Simulation summary

Compound & Symmetry & Theory & Result \\
\hline
YbAuSi & Imm2 & r²SCAN & ε$_{2}$^inter(3 eV) 15; ε$_{2}$^inter(5 eV) 8.5 \\
HfTiCu & I4mm & r²SCAN & ε$_{2}$^inter(0.5 eV) 64; ε$_{2}$^inter(0.75 eV) 44; ε$_{2}$^inter(1 eV) 40; ε$_{2}$^inter(1.25 eV) 33; ε$_{2}$^inter(1.5 eV) 25; ε$_{2}$^inter(2 eV) 28 \\
MgHfPd$_{2}$Cu$_{2}$Al$_{2}$ & P$\bar{4}$m2 & r²SCAN & ε$_{2}$^inter(0.5 eV) 75; ε$_{2}$^inter(0.75 eV) 45; ε$_{2}$^inter(1 eV) 22; ε$_{2}$^inter(1.25 eV) 22; ε$_{2}$^inter(1.5 eV) 26; ε$_{2}$^inter(2 eV) 15 \\
NbNiCuZn & F$\bar{4}$3m & r²SCAN & ε$_{2}$^inter(0.5 eV) 17; ε$_{2}$^inter(0.75 eV) 64; ε$_{2}$^inter(1 eV) 45; ε$_{2}$^inter(1.25 eV) 33; ε$_{2}$^inter(1.5 eV) 24; ε$_{2}$^inter(2 eV) 25 \\
CaAuCdIn & Cmc2$_{1}$ & r²SCAN & ε$_{2}$^inter(3 eV) 14; ε$_{2}$^inter(5 eV) 3.4 \\
Ca$_{2}$Pt$_{2}$Ga$_{3}$Ge & Cm & r²SCAN & ε$_{2}$^inter(3 eV) 11; ε$_{2}$^inter(5 eV) 7.8 \\
LiYPb2 & P4/mmm & r²SCAN & ε$_{2}$^inter(3 eV) 11; ε$_{2}$^inter(5 eV) 9.0 \\
Ti$_{3}$AlN & Cmcm & r²SCAN & ε$_{2}$^inter(3 eV) 14; ε$_{2}$^inter(5 eV) 9.0 \\
HfZrGe2Sb2 & P4mm & r²SCAN & ε$_{2}$^inter(0.5 eV) 17; ε$_{2}$^inter(0.75 eV) 14; ε$_{2}$^inter(1 eV) 15; ε$_{2}$^inter(1.25 eV) 15; ε$_{2}$^inter(1.5 eV) 15; ε$_{2}$^inter(2 eV) 21 \\
BaCaAu$_{2}$In & I$\bar{4}$m2 & r²SCAN & ε$_{2}$^inter(3 eV) 6.8; ε$_{2}$^inter(5 eV) 5.1 \\
Sc$_{5}$Re$_{2}$C$_{7}$ & Cmmm & r²SCAN & ε$_{2}$^inter(3 eV) 16; ε$_{2}$^inter(5 eV) 7.4 \\
TaCoSi & P2$_{1}$/m & r²SCAN & ε$_{2}$^inter(0.5 eV) 37; ε$_{2}$^inter(0.75 eV) 29; ε$_{2}$^inter(1 eV) 29; ε$_{2}$^inter(1.25 eV) 31; ε$_{2}$^inter(1.5 eV) 33; ε$_{2}$^inter(2 eV) 26 \\
Ru$_{2}$Be$_{3}$ & P4/mbm & r²SCAN & ε$_{2}$^inter(0.5 eV) 17; ε$_{2}$^inter(0.75 eV) 23; ε$_{2}$^inter(1 eV) 33; ε$_{2}$^inter(1.25 eV) 36; ε$_{2}$^inter(1.5 eV) 33; ε$_{2}$^inter(2 eV) 25 \\
V4SiC3 & P63/mmc & r²SCAN & ε$_{2}$^inter(3 eV) 16; ε$_{2}$^inter(5 eV) 13 \\
SrCaGa$_{3}$ & Cmcm & r²SCAN & ε$_{2}$^inter(3 eV) 9.3; ε$_{2}$^inter(5 eV) 6.3 \\
ScZnGaSi & Pmmm & r²SCAN & ε$_{2}$^inter(0.5 eV) 27; ε$_{2}$^inter(0.75 eV) 24; ε$_{2}$^inter(1 eV) 20; ε$_{2}$^inter(1.25 eV) 19; ε$_{2}$^inter(1.5 eV) 27; ε$_{2}$^inter(2 eV) 34 \\
Au$_{6}$ZnAl & P$\bar{6}$m2 & r²SCAN & ε$_{2}$^inter(3 eV) 10; ε$_{2}$^inter(5 eV) 4.7 \\
GaZr$_{4}$S$_{8}$ & R$\bar{3}$m & r2SCAN+rVV10 & ε$_{2}$^inter(3 eV) 9.0; ε$_{2}$^inter(5 eV) 5.6 \\
BaAg$_{2}$BiS$_{4}$ & I$\bar{4}$2m & r2SCAN+rVV10 & ε$_{2}$^inter(0.5 eV) 8.0; ε$_{2}$^inter(0.75 eV) 7.9; ε$_{2}$^inter(1 eV) 4.1; ε$_{2}$^inter(1.25 eV) 0.98; ε$_{2}$^inter(1.5 eV) 0.47; ε$_{2}$^inter(2 eV) 2.2 \\
Rh$_{7}$Sn$_{3}$ & C2/m & r²SCAN & ε$_{2}$^inter(0.5 eV) 67; ε$_{2}$^inter(0.75 eV) 66; ε$_{2}$^inter(1 eV) 56; ε$_{2}$^inter(1.25 eV) 47; ε$_{2}$^inter(1.5 eV) 42; ε$_{2}$^inter(2 eV) 30 \\
ZrNi$_{2}$Zn & Fm$\bar{3}$m & r²SCAN & ε$_{2}$^inter(3 eV) 14; ε$_{2}$^inter(5 eV) 8.9 \\
Nb$_{3}$Ni$_{6}$Al$_{2}$ & Im$\bar{3}$m & r²SCAN & ε$_{2}$^inter(0.5 eV) 88; ε$_{2}$^inter(0.75 eV) 59; ε$_{2}$^inter(1 eV) 44; ε$_{2}$^inter(1.25 eV) 33; ε$_{2}$^inter(1.5 eV) 30; ε$_{2}$^inter(2 eV) 34 \\
Co3NiPt4 & I4/mmm & r²SCAN & ε$_{2}$^inter(3 eV) 15; ε$_{2}$^inter(5 eV) 5.9 \\
Pd6PtZn5 & Immm & r²SCAN & ε$_{2}$^inter(0.5 eV) 58; ε$_{2}$^inter(0.75 eV) 31; ε$_{2}$^inter(1 eV) 28; ε$_{2}$^inter(1.25 eV) 28; ε$_{2}$^inter(1.5 eV) 28; ε$_{2}$^inter(2 eV) 18 \\
RhPt$_{4}$Zn$_{5}$ & P4/mmm & r²SCAN & ε$_{2}$^inter(3 eV) 11; ε$_{2}$^inter(5 eV) 5.9 \\
Ba$_{2}$AgGa$_{4}$Ge$_{3}$ & P$\bar{4}$m2 & r²SCAN & ε$_{2}$^inter(0.5 eV) 75; ε$_{2}$^inter(0.75 eV) 38; ε$_{2}$^inter(1 eV) 31; ε$_{2}$^inter(1.25 eV) 26; ε$_{2}$^inter(1.5 eV) 28; ε$_{2}$^inter(2 eV) 20 \\
La$_{3}$MgAg$_{2}$ & P4/mmm & r²SCAN & ε$_{2}$^inter(3 eV) 8.5; ε$_{2}$^inter(5 eV) 3.9 \\
Ti3Ru2Au & P4/mmm & r²SCAN & ε$_{2}$^inter(0.5 eV) 37; ε$_{2}$^inter(0.75 eV) 32; ε$_{2}$^inter(1 eV) 37; ε$_{2}$^inter(1.25 eV) 31; ε$_{2}$^inter(1.5 eV) 27; ε$_{2}$^inter(2 eV) 27 \\
Ti$_{2}$Pt$_{2}$Cu & P4/mbm & r²SCAN & ε$_{2}$^inter(0.5 eV) 58; ε$_{2}$^inter(0.75 eV) 47; ε$_{2}$^inter(1 eV) 32; ε$_{2}$^inter(1.25 eV) 25; ε$_{2}$^inter(1.5 eV) 28; ε$_{2}$^inter(2 eV) 22 \\
PtAuSe$_{4}$ & C2/m & r2SCAN+rVV10 & ε$_{2}$^inter(3 eV) 10; ε$_{2}$^inter(5 eV) 5.2 \\
SrCu6Si2 & P4/mmm & r²SCAN & ε$_{2}$^inter(3 eV) 9.1; ε$_{2}$^inter(5 eV) 6.3 \\
Hf3Zr2Al & Cmmm & r²SCAN & ε$_{2}$^inter(3 eV) 15; ε$_{2}$^inter(5 eV) 8.5 \\